First-principles data

- bixbyite O3Sc2, aluminum on the scandium site (Al_Sc), C1 defect of charge -1, with weakly broken S6 symmetry: r²SCAN average distance between the defect Al atom and 5 neighboring O atoms 1.959 angstrom, net spin magnetic moment 1 Bohr magnetons